1. gas-phase dissociation Ir(hfac)(CO)2 → Ir(hfac)(CO) + CO, hfac: hexafluoroacetylacetonato: r2SCAN-D4//ωB97X-D3(BJ) (remark: not checked against measurements) 0 K bond dissociation energy 3.22 eV
2. the gas-phase dissociative ionization e⁻ + CF3COMe → CF3 + CH3CO⁺ + 2 e⁻, parent molecule: 1,1,1-trifluoroacetone: ωB97M-V//ωB97X-D3(BJ) 0 K thermochemical limit for the reaction 10.56 eV
3. a-In–Ga–Zn–O with cation ratio In:Ga:Zn = 1:2:1, Ga atom (bonded to 5 O; 3.95 Å from the defect) at an O vacancy holding one H (charge +1; as H on metal; the missing O was bonded to 3 Ga; nearest metals Ga at 1.9 Å, Ga at 2.3 Å, Ga at 2.3 Å, Zn at 2.5 Å and Ga at 3.4 Å): HSE06 on r2SCAN geometries (remark: such values missed their lab check; a learned potential made the glass) ⁷¹Ga quadrupole coupling constant (C_Q) 20.8 MHz
4. C on Si's site near the interface of nitrided SiO2 on 4H-SiC(11-20), 0.9 Å into the 4H-SiC from interface 2, at a site bonded to 1 C + 2 N + 1 O: r2SCAN (remark: one site in one model; shallow levels aren't counted) charge state stable throughout the bandgap of 4H-SiC 0.00 e
5. Sn-doped rocksalt Zn0.67Mg0.33O with Sn on 2.08% of cation sites and charge-compensating cation vacancies on 2.08%, zero pressure, one Zn30Mg16SnO48 SQS: HSE06 on r2SCAN+rVV10 geometries (remark: this method missed its lab check) theoretical energy band gap (counting any defect levels) 3.43 eV
6. one Pt atom on free-standing monolayer 1H-MoS2 with a vacancy of one Mo and all its six S neighbours: RPBE on r2SCAN+rVV10 geometries (remark: the same calculation in r2SCAN+rVV10 missed its lab check; the empty opening is metastable) E_sheet + E_free atom − E_sheet+atom at the most stable site 7.02 eV, ΔE_min (ref. adatom on pristine sheet) -4.88 eV
7. amorphous In-Ga-Zn oxide (In:Ga:Zn = 3:1:2), In atom (bonded to 6 O; 3.87 Å from the defect) at an O vacancy (charge 0; the missing O was bonded to 3 In; nearest metals In at 1.8 Å, In at 1.8 Å, In at 2.1 Å, Ga at 3.6 Å and Zn at 3.7 Å): LAK on r2SCAN geometries (remark: such values missed their lab check, which had only other elements; a learned potential made the glass; the sign means little, as η is near 1) ¹¹⁵In quadrupole coupling C_Q (eQV_zz/h) -171 MHz
8. a-In-Zn-O (In:Zn = 1:2) containing an O_i defect, EF − E_CBM = 0, Δμ = 0 with respect to ½O2: HISS (remark: a learned potential made the glass; not checked against measurements, and a related check on crystals missed) SD of E_form over sites (charge state 0) 0.25 eV, SD of E_form over sites (charge state -2) 0.50 eV
9. TiSi2 (titanium disilicide) (Cmcm), N_i: r2SCAN (remark: not checked against measurements) E_f − E_f,min for N sites, Ti-rich limit bounded by zero native defect formation energy 0.84 eV, E_f − E_f,min for N sites, Si-rich limit bounded by zero native defect formation energy 1.15 eV, E_f − E_f,min for N sites at mid-range chemical potentials 0.24 eV
10. an extra Li atom in amorphous MgAl2O4, Fermi level at mid-gap: r2SCAN (remark: not checked against measurements; a learned potential made the glass) thermodynamically stable charge state 1 e
11. the gas-phase reaction Ta(iPr)Cl4 → TaHCl4 + propene: PBE0-D3(BJ) (remark: not checked against measurements; the saddle lies below the separated products) single-step enthalpy barrier at 298 K 101.2 kJ mol⁻¹, molar entropy of activation for one step at 298 K and 1 bar -14 J/(mol K)
12. two-atom system of uncharged Br and Ru in free space, collision: head-on, energy: CM frame, electronic state: lowest found: scalar-relativistic PBE0 (remark: not checked against measurements) minimum internuclear distance at a collision energy of 1000 eV 0.639 Å, minimum internuclear distance at a collision energy of 3000 eV 0.4606 Å
13. gas-phase dissociation CH2OMe → CH3OCH + H, parent molecule: methoxymethyl radical: B2GP-PLYP-D3(BJ)//ωB97X-D3(BJ) (remark: not checked against measurements) 0 K bond dissociation energy 3.46 eV
14. w-AlN:Lu with Lu at 33.3% of cation sites, zero pressure, one Al32Lu16N48 SQS: LDA (remark: the same calculation in r2SCAN+rVV10 missed its lab check) squared thickness-mode coupling factor k_t² 18.5 %
15. α-quartz SiO2 (P3221), N on O's site next to P on Si's site, charge -1, spin 1/2, about C1 symmetry, nucleus: O with 1 Si at 1.61 Å and 1 P at 1.65 Å, 1.65 Å from the atom with the most spin: HSE06 (remark: this charge is never the stable one) principal component of A(¹⁷O) with the smallest absolute value -44.9 MHz, intermediate-magnitude principal value of the ¹⁷O hyperfine tensor -44.9 MHz, ¹⁷O HFC principal value Aii (greatest in magnitude) -51.2 MHz, core-polarization contribution to the ¹⁷O isotropic hyperfine coupling constant 0.22 MHz
16. amorphous In-Ga-Zn oxide (In:Ga:Zn = 4:2:3), metal with the most spin at an O vacancy (charge +1): LAK on r2SCAN geometries (remark: not checked against measurements; a learned potential made the glass; the isotropic part lacks core polarization; such forms are almost never the stable ones; most sites may ionize in a larger cell) isotropic ¹¹⁵In hyperfine coupling (mean over 10 sites where that is In) 2839 MHz, isotropic part of the ¹¹⁵In hyperfine tensor (lowest across 10 sites where the atom concerned is In) 1167 MHz, A_iso(¹¹⁵In) (max. of 10 sites where that metal is In) 5639 MHz, scatter (1σ) of the isotropic ¹¹⁵In hyperfine coupling (over 10 sites where that is In) 1237 MHz
17. Os substituting for Pt in free-standing monolayer 1T-PtSe2: rev-vdW-DF2 (remark: not checked against measurements) formation energy when neutral (from hcp Os and fcc Pt) 1.96 eV
18. gas-phase silylation Mo(CH2CHCH2)Cp(CO)2 + SiH4 → Mo(CH2CHCH2)(SiH3)(CO)2 + CpH: ωB97X-D3(BJ) distance between the Mo and C atoms of the reacting bond in the first reactant 2.29 Å, Mo–C Mayer bond order in the first reactant (reacting bond) 1.94, first reactant's Hirshfeld charge on molybdenum 0.38 e, r(H-Si) for the reacting bond of reactant 2 1.48 Å, MBO(H–Si) for the reacting bond in the second reactant 0.96
19. iridium interstitial in amorphous HfSiO4, charge state +1, averaged over cells: r2SCAN (remark: a learned potential made the glass) Bader net charge qB of Ir at the top of the migration barrier 0.53 e, total magnetization at the diffusion saddle point 0 μ_B, NN distance of Ir (migration transition state, TS) 2.00 Å, saddle-point strain energy of the amorphous network during migration 2.17 eV
20. bare Mo(110), ordered monolayer of the thiol C18H38S (R-SH → RS* + ½ H2, R = octadecyl): rev-vdW-DF2 (remark: not checked against measurements; a small difference, which magnifies errors) incremental reaction energy per added molecule (3.58 → 4.09 nm⁻², negative if exothermic) -3.5 eV, incremental reaction energy per added molecule (4.09 → 4.77 nm⁻², negative if exothermic) -3.7 eV
21. 2H-tungsten disulfide (P63/mmc), Cu_W: r2SCAN+rVV10 with HSE06 band edges (remark: a lower state may be missing; this method missed its lab check) lowest stable charge state -2 e
22. aqueous half-reaction [TeOF5]⁻ + 2 H⁺ + 2 e⁻ ⇌ [TeF5]⁻ + H2O: DLPNO-CCSD(T)/CBS//B3LYP-D4 plus ωB97M-V/SMD solvation with no outer waters (remark: the same calculation in ωB97M-V/SMD missed its lab check; the method's mean absolute error on like measurements is 0.29 V) E° vs SHE 1.27 V
23. Al0.83Sc0.17N in the NaCl (B1) structure containing 4.17% indium on the metal sites, zero pressure, one Al38Sc8In2N48 SQS: HSE06 on r2SCAN+rVV10 geometries (remark: not checked against measurements) ΔEv relative to wurtzite (anion alignment) 0.97 eV, conduction band minimum relative to that of the wurtzite phase, anion-aligned -0.41 eV
24. threefold-coordinated Si atom bonded to one Ge, one O and one Si near the interface of SiO2 with Si0.5Ge0.5(001) pseudomorphically strained to Si, 0.7 Å into the Si0.5Ge0.5 from interface 2, total charge 0, reaction: Si• + H2 → Si-H + H: LC-ωPBE (remark: one path at one site in one model; the released atom ends up bonded, not free; the same calculation in HSE06 missed its lab check) Ea (forward) 0.76 eV
25. bare Cu(111), reaction AlMe2(OiPr) → AlMe(OiPr)* + Me* (AlMe2(OiPr) = isopropoxodimethylaluminium) at a full inhibitor layer of acetylacetone (enol) (bound by Hacac → C5H7O2* + ½ H2; 2.7 per nm²), less one molecule per cell,, 1.48 nm² cell, gas at 10 Pa: transition-state theory on rev-vdW-DF2//r2SCAN+rVV10 (remark: not checked against measurements; a lower path may exist; from a constrained structure, not a true saddle; the inhibitors move aside, over an unknown barrier; with estimated vibrations) Arrhenius activation energy for reaction from the adsorbed state (250 °C) 0.94 eV, base-10 logarithm of the unimolecular rate constant from the adsorbed state in s⁻¹ at 250 °C 4.0, decadic logarithm of the reverse reaction rate constant, k in s⁻¹, at 250 °C 10.7, log10 of forward reaction events per site per second at 250 °C, disregarding the reverse reaction 3.6
26. gas-phase reaction AlBr3(OMe2) → AlBr3 + Me2O: a collision-limit estimate on PBE0-D3(BJ) (remark: not checked against measurements) upper-bound log10 k(p→∞) at 200 °C, with k in s⁻¹ 4.2, upper-bound log10 k(p→∞) at 300 °C, with k in s⁻¹ 6.6, upper-bound log10 k(p→∞) at 400 °C, with k in s⁻¹ 8.3
27. a-In–Ga–Zn–O with cation ratio In:Ga:Zn = 10:1:1, O atom (bonded to 4 In; to 3 In without the defect; 3.55 Å from the defect) at an O vacancy holding one H (charge +1; as H on metal; the missing O was bonded to 3 In; nearest metals In at 2.1 Å, In at 2.3 Å, In at 2.4 Å, In at 2.9 Å and Zn at 3.2 Å): r2SCAN (remark: not checked against measurements; a learned potential made the glass; without the cell's charged background, about 0.2 eV higher per unit of positive charge; with the core hole its sign may differ) initial-state O 1s core-level binding energy shift relative to the O average in the defect-free film 0.01 eV, initial-state ΔBE(O 1s) vs. the same atom without the defect 0.13 eV
28. aqueous reaction Si(NH2)(OH)2-OSiH3 + H3O⁺ (acid hydrolysis of the Si-O bond, silicon oxynitride cluster model), microsolvated by 3 extra waters, 1 mol/L etchant, associative route: PBE0-D3(BJ)/SMD//B3LYP-D4 (remark: this method missed its lab check) G_rel of the 4th TS (Si–O bond-breaking step, 25 °C, separated reactants as reference) 24.7 kJ mol⁻¹, free energy of the product complex with respect to the isolated reactants at 25 °C 3.6 kJ mol⁻¹
29. aqueous [Ga(C4H2O4)(H2O)4]⁺, octahedral, singlet, ligand bound by 2 carboxyl O; ligand, in any protonation state: maleate: B3LYP-D4/C-PCM with no outer waters Ga–O(carboxyl) distance 1.910 Å, shortest Ga–O(aqua) bond length 2.038 Å, longest Ga–O(aqua) distance 2.044 Å
30. dissociative attachment process e + ZnHF → H + ZnF⁻ in the gas phase: r2SCAN-D4//ωB97X-D3(BJ) (remark: not checked against measurements) 0 K thermochemical limit for the reaction 1.53 eV
31. a-Si3N4 with an areal density of 4.3 per nm² for NH2 and 4.3 per nm² for NH, reaction N-H* + Hf(MeCp)2Me(OMe) → N-Hf(MeCp)2Me* + MeOH (Hf(MeCp)2Me(OMe) = methoxo(methyl)bis(methylcyclopentadienyl)hafnium) at a full inhibitor layer of acetic acid (bound by AcOH + NH2* → C2H3O2* + NH3; 4.3 per nm²), lateral cell area: 1.16 nm²: r2SCAN+rVV10 (remark: a spectator ligand has slipped on or left its metal; one patch of a glass that a learned potential made; the slab has a lower form) Bader partial charge on the reacting N atom in the transition-state structure -2.17 e, Bader partial charge on the reacting H atom in the transition-state structure 0.59 e, Bader partial charge on the reacting Hf atom in the transition-state structure 2.41 e, Bader partial charge on the reacting O atom in the transition-state structure -1.23 e
32. AlN(0001) fully covered by NH2 and NH3 in a 3:1 ratio, one per top Al site, reaction N-H* + Mo(NMe2)4 → N-Mo(NMe2)3* + HNMe2 (Mo(NMe2)4 = tetrakis(dimethylamido)molybdenum), lateral cell area: 1.00 nm²: rev-vdW-DF2//r2SCAN+rVV10 (remark: not checked against measurements; a structure isn't fully relaxed; the polar slab has an unscreened field) energy of the separated products relative to the separated reactants -0.05 eV